According to BEEF-vdW, the (100) monoclinic V5Ru2 surface (space group C2/m) (film thickness 4.6 Å) has an E_vac − EF of 4.2 eV.